[r2SCAN] Ni5Pt7 (Pmm2): density of states at the Fermi energy including spin-orbit interaction = 0.67 per eV per atom, atomisation energy per atom including spin-orbit effects = 4.99 eV/atom
[r2SCAN] Y2FeNiSi4 (Amm2): mean Y Bader volume = 14.8 Å3, mean Fe Bader volume = 14.7 Å3, mean Ni Bader volume = 15.1 Å3, mean Si Bader volume = 18.0 Å3
[r2SCAN] La8Ga2Sn (C2/m): number of electrons in occupied 4p states per Ga atom = 2.0, occupied Ga 4p band center relative to the Fermi level = -1.37 eV, number of electrons in occupied 5s states per Sn atom = 1.4, occupied Sn 5s band center relative to the Fermi level = -7.10 eV, number of electrons in occupied 5p states per Sn atom = 2.8, occupied Sn 5p band center relative to the Fermi level = -1.88 eV
[r2SCAN+rVV10] Y2Fe (I4/mmm): Vzz(Y) = -3.18 ×10²¹ V/m², EFG asymmetry (Y) = 0.00, Vzz(Fe) = -5.87 ×10²¹ V/m², EFG asymmetry (Fe) = 0.00